First-principles data

1. clean Ru(0001) surface, bis(ethylcyclopentadienyl)ruthenium adsorbed on a full inhibitor layer of (dimethylamino)dimethyl(3,3,3-trifluoropropyl)silane (bound by SiMe2(C2H4CF3)(NMe2) → SiC7H15NF3* + ½ H2; 1.9 per nm²), less one molecule per cell,, 1.57 nm² cell: r²SCAN+rVV10 shortest carbon–ruthenium distance, from the molecule to the surface 2.17 Å, closest Ru···Ru contact between the adsorbed molecule and the surface 2.44 Å, Δz of the precursor's Ru from the undisturbed layer's top heavy atom, positive above it -3.4 Å, Bader net charge of the adsorbate -0.55 e